DFT results

| Compound | Symmetry | System | Method | Computed Eg^dir [eV] |
|---|---|---|---|---|
| triclinic C34H42N6NiS4 | P-1 | under an applied pressure of 1 GPa | HSE06+D3(BJ) | 1.344 |